Simulation summary

| compound | symmetry | system | functional | result |
|---|---|---|---|---|
| LiScPb2O6 | R3 | on the lattice of LiTiPb2O6 | r²SCAN | mean distance to the nearest neighbour 2.086 Å; mean distance from the Sc site to its 6 nearest neighbours 2.127 Å |
| Sn3HfSSe7 | Cm | +1% uniaxial strain along [010], other dimensions held | r2SCAN+rVV10 | mean distance to the nearest neighbour 2.671 Å; shortest distance from Sn to its first shell of neighbours 2.679 Å; longest distance from Sn to its first shell of neighbours 2.765 Å |
| TaNi$_5$ | P4/mmm, No. 123 | - | GGA-PBEsol | net magnetic moment 0.2 μB per atom |
| Ca$_2$Co$_3$P | R-3m, No. 166 | - | PBEsol+DMFT | largest lasting moment of a d shell in the paramagnet 0.332 μB; largest instantaneous moment of a d shell 1.365 μB; mass enhancement of the quasiparticles 1.673 |
| Ba$_4$PbO$_5$ | I4, No. 79 | on the lattice of Sr4PbO5 | r²SCAN | mean electron effective mass 0.64 electron masses |
| Ti$_3$MoB$_4$ | R-3m, No. 166 | - | SCAN | density of states within about 0.2 eV of the Fermi level 0.389 states/eV per atom |
| Mg$_5$Zn$_2$Se$_3$Te$_4$ | R3m, No. 160 | - | DFT-LDA | mean electron effective mass 0.14 electron masses |
| Y$_2$W | I4/mmm, No. 139 | - | DFT-LDA | density of states within about 0.2 eV of the Fermi level 1.489 states/eV per atom; mean Fermi velocity 3.312 10⁵ m/s |